Calculated properties

Ga2ZnSiAs4 (I-42m), (100) in-plane biaxial strain of +1% / HSE / lattice constant c 11.26 Å / density 4.901 g/cm³ / mean distance to the nearest neighbour 2.412 Å / shortest distance from Si to its first shell of neighbours 2.376 Å / longest distance from Si to its first shell of neighbours 2.376 Å / strain normal to the (100) plane -0.863 %
InPbCsCl6 (P312) / HSE (remark: doubtful: two programs disagree under PBEsol) / lattice constant c 7.541 Å
ZnMoN2 (P63mc), +2% biaxial strain in the (10-10) plane / r²SCAN / lattice constant c 11.64 Å / density 7.276 g/cm³ / mean distance to the nearest neighbour 2.011 Å / shortest distance from Zn to its first shell of neighbours 1.917 Å / longest distance from Zn to its first shell of neighbours 2.160 Å / strain normal to the (10-10) plane -1.077 %
In2Zn2MgO6 (R3m), (11-20) in-plane biaxial strain of +1% / r²SCAN / lattice constant c 41.96 Å / density 5.649 g/cm³ / mean distance to the nearest neighbour 2.005 Å / shortest distance from O to its first shell of neighbours 1.940 Å / longest distance from O to its first shell of neighbours 2.239 Å / strain normal to the (11-20) plane -1.013 %
CO2 (R-3c), external pressure of 1 GPa / r²SCAN+D3(BJ) / lattice constant c 11.78 Å / density 1.896 g/cm³ / mean distance to the nearest neighbour 1.159 Å / shortest distance from O to its first shell of neighbours 1.159 Å / longest distance from O to its first shell of neighbours 1.160 Å [measured: CO2 (solid, Pa-3) at ambient pressure: density = 1.568 g/cm³ (solid)]
Hf2Ge (I4/mcm), ε_[100] = +3%, uniaxial / r²SCAN / lattice constant c 5.248 Å / density 12.18 g/cm³ / mean distance to the nearest neighbour 2.763 Å / shortest distance from Hf to its first shell of neighbours 2.832 Å / longest distance from Hf to its first shell of neighbours 3.631 Å / mean transverse strain -0.640 % [measured: unstrained Hf2Ge (CuAl2 type, I4/mcm): a = 6.58, c = 5.37 Å]
ZrInCsF6 (C2) / GGA-PBEsol (remark: doubtful) / lattice constant c 5.764 Å
TaTlF6 (R-3m) / r²SCAN (remark: doubtful: two programs disagree under PBEsol) / lattice constant c 7.803 Å